Calculated properties

tetragonal AgAlLiS4Sc (space group #82) | hybrid DFT (HSE06) | volume 22.1 Å³ per atom
RuNi12Ga3 (space group P4/mmm) | DFT-PBEsol | volume 11.0 Å³ per atom
monoclinic Au-Zn-Cd compound Au8Zn2Cd (space group #12) | hybrid DFT (HSE06) | volume 17.2 Å³ per atom
Hf2FeMg (space group P4/mmm) | DFT (LDA) | volume 18.0 Å³ per atom